DFT results

According to revTPSS, NbRh2Zn [I4/mmm] has a ΔHf of -0.51 eV per atom.
According to PBEsol+D3(BJ), K2Cd2F4BrCl [I4mm] (remark: doubtful: it includes the strain energy of another functional's geometry) has a ΔHf of -2.11 eV per atom.